tetragonal N3Nb4, Cd-on-Nb substitution (Cd_Nb) (5-fold site), 1 in 20 by r²SCAN+rVV10 -> substitutional energy 3.17 eV
MoSi2-type AlAu2, Co-on-Al substitution (Co_Al), 1 in 9 by SevenNet-0 (machine-learned potential) -> substitutional energy 1.28 eV
BInTi2Zr [P2/m], Nb-on-Zr substitution (Nb_Zr), 1 in 6 by GGA-PBEsol -> substitutional energy 0.50 eV
NbAs2 [C2/m], W substituting for Nb, 1 in 16 by r²SCAN+rVV10 (remark: doubtful) -> substitutional energy 1.55 eV
spinel Ga2O4Zn, Na-on-Zn substitution (Na_Zn), 1 in 8 by GGA-PBEsol -> substitutional energy 2.11 eV
MgCd6ZnSe8 [P-42m], Te substituting for Se (next to 3 Cd and 1 Mg), 1 in 16 by GGA-PBEsol -> substitutional energy 0.58 eV
GePd2 [P31m], Ni-on-Ge substitution (Ni_Ge) (site 1 of 2), 1 in 9 by MACE-MPA-0 (machine-learned potential) -> substitutional energy 2.08 eV
GeNTa3 [Cmcm], As-on-Ge substitution (As_Ge), 1 in 6 by r²SCAN+SOC -> substitutional energy 0.14 eV